DFT results

rev-vdW-DF2 run on lone Sn atom on a substrate-free pristine 1H-TaS2 single layer, where the atom settles on the sheet (remark: the same calculation in r2SCAN+rVV10 missed its lab check) finished: distance from the sheet's mid-plane = 3.28 Å
r²SCAN+rVV10 run on single Al adatom on a free-standing pristine 1T-PtS2 monolayer, where the atom settles on the sheet (remark: this method missed its lab check) finished: distance from the sheet's mid-plane = 2.73 Å
r²SCAN+rVV10 run on isolated Ir atom on suspended defect-free graphene, strained 4% biaxially in tension, where the atom settles on the sheet (remark: this method missed its lab check) finished: distance from the sheet's mid-plane = 1.97 Å
r²SCAN+rVV10 run on one W atom on suspended single-layer 1H-WSe2 with two vertically aligned Se vacancies, one per face, where the atom settles on the sheet (remark: this method missed its lab check) finished: distance from the sheet's mid-plane = 1.50 Å
r²SCAN+rVV10 run on one Sn atom on a defect-free, freestanding hexagonal SiO2 bilayer, at the transition state for crossing the sheet finished: distance from the sheet's mid-plane = 1.75 Å, Bader charge of Sn = 0.20 e, Hirshfeld moment of Sn = 1.23 μB, net spin moment = 2 μB, shortest Sn-O distance = 2.56 Å, shortest Sn-Si distance = 3.07 Å
r²SCAN+rVV10 run on one Y atom on free-standing graphene with a six-atom hole (one ring) whose 6 rim atoms are replaced by N, where it lands (remark: this method missed its lab check) finished: distance from the sheet's mid-plane = 0.00 Å
r²SCAN+rVV10 run on 1T-PtSe2 monolayer, free-standing, with adjacent upper-face and lower-face Se vacancies at minimum separation and one Au atom, where the atom settles on the sheet (remark: this method missed its lab check) finished: distance from the sheet's mid-plane = 1.48 Å
r²SCAN+rVV10 run on one Sn atom on suspended single-layer 1H-WS2 with two vertically aligned S vacancies, one per face, at the transition state for crossing the sheet finished: distance from the sheet's mid-plane = 0.84 Å, Bader charge of Sn = 0.11 e, Hirshfeld moment of Sn = 0.00 μB, net spin moment = 0 μB, shortest Sn-W distance = 2.56 Å, deformation energy of the sheet = 5.88 eV
r²SCAN+rVV10 run on single Pd atom on a freestanding 1L graphene sheet with no defects, at the transition state for crossing the sheet finished: distance from the sheet's mid-plane = 0.74 Å, Bader charge of Pd = 0.44 e, Hirshfeld moment of Pd = 0.02 μB, net spin moment = 0 μB, shortest Pd-C distance = 1.90 Å, deformation energy of the sheet = 13.75 eV
r²SCAN+rVV10 run on one Hf atom on free-standing pristine monolayer 1T-HfS2, at the transition state for passing through finished: distance from the sheet's mid-plane = 0.63 Å, Bader charge of Hf = 1.76 e, shortest Hf-S distance = 2.45 Å, shortest Hf-Hf distance = 2.74 Å, deformation energy of the sheet = 5.54 eV
r²SCAN+rVV10 run on one Mg atom on free-standing pristine monolayer InSe, at the transition state for passing through finished: distance from the sheet's mid-plane = 0.08 Å, Bader charge of Mg = 1.46 e, Hirshfeld moment of Mg = 0.00 μB, net spin moment = 0 μB, shortest Mg-Se distance = 2.53 Å, shortest Mg-In distance = 2.69 Å
r²SCAN+rVV10 run on one Nb atom on free-standing monolayer 1H-MoS2 with two neighbouring empty S columns, where it lands (remark: this method missed its lab check) finished: distance from the sheet's mid-plane = 1.66 Å
r²SCAN+rVV10 run on one Rh atom on suspended single-layer 1H-WS2 with two vertically aligned S vacancies, one per face, where the atom settles on the sheet (remark: this method missed its lab check) finished: distance from the sheet's mid-plane = 1.96 Å
r²SCAN+rVV10 run on one Mo atom on free-standing monolayer 1H-WS2 with two S vacancies, one in each face and as close as they can be, where it lands (remark: this method missed its lab check) finished: distance from the sheet's mid-plane = 1.95 Å
r²SCAN+rVV10 run on one V atom on a free-standing 1H-MoS2 monolayer with an S tetravacancy, two adjacent sites vacant in both the top and bottom faces, at the transition state for crossing the sheet finished: distance from the sheet's mid-plane = 0.44 Å, Bader charge of V = 0.98 e, Hirshfeld moment of V = 1.51 μB, net spin moment = 3 μB, shortest V-Mo distance = 2.17 Å, shortest V-S distance = 2.42 Å
r²SCAN+rVV10 run on one Sr atom on free-standing graphene with a six-atom hole (one ring) whose 6 rim atoms each carry one H, where it lands (remark: this method missed its lab check) finished: distance from the sheet's mid-plane = 2.33 Å